{"formula": "silver tetrathiophosphate", "sg": "I-42m, #121", "case": "-3% biaxial strain in the (001) plane, other dimensions held", "xc": "PBEsol+D3", "strain-induced change in total energy [meV/atom]": 19.26, "average of the two in-plane principal stresses (tension taken as positive) [GPa]": -5.490}
{"formula": "Y₆As₂SbBi₃", "sg": "C2/m, #12", "case": "-4.5% uniaxial strain along [100]", "xc": "DFT-PBEsol", "near-Fermi-level density of states (DOS, window half-width ≈ 0.4 eV) [states/eV per atom]": 0.185, "strain-induced change in total energy [meV/atom]": 26.07, "axial stress under uniaxial loading (tensile positive) [GPa]": -6.767}
{"formula": "PtFe₃", "sg": "Pm-3n, #223", "case": "spins up-up-down", "xc": "AM05", "net magnetic moment μ [Bohr magnetons per atom]": 0.8, "observed": "PtFe3 (Cu3Au (L1_2) type, ordered, Pm-3m): saturation moment per atom = 2.2 μB (extrapolated to 0 K, magnetization)"}
{"formula": "ordered AlAs₀.₅Sb₀.₅", "sg": "Aem2, #39", "case": "on the lattice of Ga2AsSb", "xc": "BEEF-vdW", "calculated direct band gap [eV]": 1.204}
{"formula": "CrAg₂Se₂F", "sg": "Pmmn, #59", "case": "no spin", "xc": "AM05", "remark": "doubtful: it includes the strain energy of another functional's geometry", "total energy with respect to the ferromagnetically initialized calculation [meV per Cr atom]": 846.3}
{"formula": "Pd₉Re₂Zr", "sg": "P4/mmm, #123", "xc": "DFT (LDA)", "near-Fermi-level density of states (DOS, window half-width ≈ 0.4 eV) [states/eV per atom]": 1.094, "spin polarisation near the Fermi level [%]": -0.08, "highest spin moment of any atom [μ_B]": 0.523}
{"formula": "CdI2-type silicon disulfide", "case": "+2.25% shear strain between [0001] and [11-20]", "xc": "vdW-DF2", "calculated Eg [eV]": 1.4}
{"formula": "ReRh₃As₄", "sg": "Pm, #6", "case": "-1% biaxial strain in the (001) plane", "xc": "r2SCAN+SOC", "near-Fermi-level density of states (DOS, window half-width ≈ 0.2 eV) [states/eV per atom]": 0.461}
{"formula": "Pd₈Pt₄ScZr₃", "sg": "I4/mmm, #139", "xc": "DFT-PBEsol", "volume [A^3/atom]": 16}
{"formula": "AlCu₁₄Mn", "sg": "P4/mmm, #123", "xc": "DFT-HSE06", "calculated Eg [eV]": 0.0}
{"formula": "VCaSe₃", "sg": "Pnma, #62", "xc": "OFR2", "calculated Eg [eV]": 0.0}
{"formula": "Hg₂PdIn₂Cl₈", "sg": "C2/m, #12", "xc": "r2SCAN+rVV10", "average nearest-neighbor distance at the 10-coordinate In site [Å]": 3.359}
{"formula": "Cs₃PSeS₂", "sg": "Cm, #8", "case": "Cm order with 33% unlike pairs", "xc": "DFT-PBEsol", "volume [A^3/atom]": 34}
{"formula": "K₃BSb₂", "sg": "C2/c, #15", "xc": "PET-MAD-S 1.6 (machine-learned potential)", "volume [A^3/atom]": 37}
{"formula": "NaTe", "sg": "Pbam, #55", "xc": "DFT-PBEsol", "volume [A^3/atom]": 28}
{"formula": "infinite-layer NiYO₂", "sg": "P4/mmm, #123", "xc": "DFT-PBEsol", "remark": "doubtful", "highest spin moment of any atom [μ_B]": 0.138}
{"formula": "FeRh4In5", "sg": "P4/mmm", "xc": "DFT-PBEsol", "formation energy from the elements [eV per atom]": -0.3}
{"formula": "Mn₂MgSSe₂", "sg": "Imm2, #44", "xc": "DFT-r2SCAN", "remark": "not the ground state", "G_Hill [GPa]": 16.53, "isotropic Young's modulus in the Voigt–Reuss–Hill (VRH) scheme [GPa]": 45.17, "highest spin moment of any atom [μ_B]": 4.519, "Hill-averaged Poisson ratio": 0.366, "longitudinal wave velocity of the polycrystalline aggregate [km s⁻¹]": 4.645, "shear sound speed (polycrystalline) [km s⁻¹]": 2.134}
{"formula": "C9H11NO3", "sg": "P1", "case": "at 2 GPa", "xc": "rVV10", "remark": "without LO-TO splitting", "highest optical phonon frequency at Γ [cm^-1]": 3236}
{"formula": "CrNb₂B₆", "sg": "P6/mmm, #191", "xc": "MACE-MPA-0 (machine-learned potential)", "formation energy from the elements [eV per atom]": -0.6}
{"formula": "tetragonal IrTi", "xc": "DFT-r2SCAN", "near-Fermi-level density of states (DOS, window half-width ≈ 0.2 eV) [states/eV per atom]": 0.880, "Fermi velocity averaged over the Fermi surface [10⁵ m/s]": 4.481}
{"formula": "CuNi₂Se₆", "sg": "C2/m, #12", "xc": "HSE03", "calculated Eg [eV]": 0.0}
{"formula": "AuRuTi₄", "sg": "P4/mmm, #123", "case": "+3.6% uniaxial strain along [001]", "xc": "DFT-r2SCAN", "optical reflectivity at a wavelength of 589 nm [%]": 59.17, "n at 589 nm": 3.764, "Im(ñ) at 589 nm": 3.766, "n at 193 nm": 1.173, "Im(ñ) at 193 nm": 2.414}
{"formula": "ordered SnSe₀.₄Te₀.₆", "sg": "Immm, #71", "xc": "DFT-r2SCAN", "formation energy from the elements [eV per atom]": -0.3}